cobalt metal (#194), (0001) cleavage with Cu replacing Co atoms at the fracture plane, Cu areal density 4.78 nm⁻², i.e. 1 per 4 in-plane primitive cells, uncharged cell, interlayer spacing 1.98 Å at the cut
functional: r2SCAN on rescaled PBEsol geometries
remark: the same calculation in PBEsol missed its lab check
change in relaxed cleavage energy per copper atom (energy of segregation from the crystal to the cleaved surface, negative means embrittlement): -0.26 eV
relaxed (W_sep − W_sep,pure)/W_sep,pure: -4.5 %